DFT results

Crystal  Symmetry  Case  Functional  Remark  Result
BaZnPH  P3m1  -  GGA-PBEsol  -  lowest optical phonon frequency at Γ (imaginary shown as negative) 118.6 cm^-1; average high-frequency dielectric constant 10.45; mean long-wavelength refractive index 3.233
Fe5Ga  C2/m  uniaxially strained by +2.4% along [010], zero transverse strain  PET-OMat-S (machine-learned potential)  -  lowest optical phonon frequency at Γ (imaginary shown as negative) 121.7 cm^-1
Ru2AlSi  Fm-3m  -  PET-OMat-S (machine-learned potential)  -  lowest optical phonon frequency at Γ (imaginary shown as negative) 187.3 cm^-1
GaBAs2  R3m  at 7.5 GPa  MACE-MPA-0 (machine-learned potential)  -  lowest optical phonon frequency at Γ (imaginary shown as negative) 82.57 cm^-1
Sc2RuNi  P4/mmm  -  SevenNet-0 (machine-learned potential)  -  lowest optical phonon frequency at Γ (imaginary shown as negative) 65.14 cm^-1
Föppl-structure lithium peroxide  -  -1% [11-20] uniaxial strain  GGA-PBEsol  -  lowest optical phonon frequency at Γ (imaginary shown as negative) 132.4 cm^-1; mean κ_lat (T = 300 K) 6.367 W m⁻¹ K⁻¹; in-plane (⊥ c) lattice thermal conductivity at room temperature 7.004 W m⁻¹ K⁻¹; Tr(κL)/3 at room temperature with zero isotopic mass variance 6.429 W m⁻¹ K⁻¹
NaLiIn2Se4  I-4  -  PET-OMAD-S+D3(BJ) (machine-learned potential)  -  lowest optical phonon frequency at Γ (imaginary shown as negative) 42.89 cm^-1
InAl6N7  R3m  +1% uniaxial strain along [0001], other dimensions held  r²SCAN  -  lowest optical phonon frequency at Γ (imaginary shown as negative) 69.63 cm^-1; average high-frequency dielectric constant 4.689; mean long-wavelength refractive index 2.165
TiSnPtTe6  P3m1  -  rVV10  -  lowest optical phonon frequency at Γ (imaginary shown as negative) 19.95 cm^-1
Ti2SiPTe2  P-4m2  on the lattice of Hf2SiPTe2  rVV10  -  lowest optical phonon frequency at Γ (imaginary shown as negative) 58.64 cm^-1
K2Li2TiTe4  C222  -  PET-OMat-S+D3(BJ) (machine-learned potential)  -  lowest optical phonon frequency at Γ (imaginary shown as negative) 30.38 cm^-1
Cs2Na2HgSb2  R-3m  -  GGA-PBEsol  -  lowest optical phonon frequency at Γ (imaginary shown as negative) 18.66 cm^-1
Ti2W5  R-3m  -  GGA-PBEsol  -  lowest optical phonon frequency at Γ (imaginary shown as negative) 124.3 cm^-1; phonon-limited in-plane resistivity ρab at room temperature 11.02 μΩ·cm; phonon-limited resistivity along the c axis at room temperature 11.97 μΩ·cm; λ 0.350; conduction-electron mean free path at room temperature 7.789 nm
Pb2TeI2  R-3m  -  optB88-vdW  -  lowest optical phonon frequency at Γ (imaginary shown as negative) 36.94 cm^-1
NiGaAs  F-43m  -  LDA  -  lowest optical phonon frequency at Γ (imaginary shown as negative) 184.0 cm^-1
Cu4SnSb  R-3m  -  PET-OMAD-S (machine-learned potential)  -  lowest optical phonon frequency at Γ (imaginary shown as negative) 28.99 cm^-1
SrLaAu2P2  P-3m1  -  WC  -  lowest optical phonon frequency at Γ (imaginary shown as negative) 71.51 cm^-1
W2SO5  P4mm  (110) biaxial strain, ε = +1.5%  HSE06  doubtful: two programs disagree under PBEsol  lowest optical phonon frequency at Γ (imaginary shown as negative) -129.3 cm^-1
TiNiCuAl  F-43m  -0.5% biaxial strain in the (001) plane  EAM (force field)  -  lowest optical phonon frequency at Γ (imaginary shown as negative) 161.2 cm^-1
beta-cristobalite silicon dioxide  I-42d  (110) biaxial strain, ε = +3%  HSE06  -  lowest optical phonon frequency at Γ (imaginary shown as negative) 93.47 cm^-1
LaLiSTe  R-3m  -  GGA-PBEsol  -  lowest optical phonon frequency at Γ (imaginary shown as negative) 51.48 cm^-1
CsYIn2Br6  R3  -  WC  -  lowest optical phonon frequency at Γ (imaginary shown as negative) 29.41 cm^-1
Fr3CsPt2H4  Amm2  +3% biaxial strain in the (100) plane, other dimensions held  GGA-PBEsol  -  lowest optical phonon frequency at Γ (imaginary shown as negative) 14.31 cm^-1
YRh3P  I4mm  -  HSE06  -  lowest optical phonon frequency at Γ (imaginary shown as negative) 108.8 cm^-1